DFT results

monoclinic hafnium dioxide, complex formed by a C dopant on an O site and Cu in an interstitial position, charge 0, spin 1/2, on the O site with 4 Hf at a mean 2.20 Å, about C1 symmetry, nucleus: O with 4 Hf at 2.11 to 2.27 Å, 2.73 Å from the atom with the most spin by r2SCAN on HSE06 geometries (remark: in a test radical the isotropic part was over 25% off the all-electron value) => ¹⁷O Fermi contact term -9.38 MHz, anisotropic part b of the ¹⁷O hyperfine interaction (A∥ = a_iso + 2b) -3.08 MHz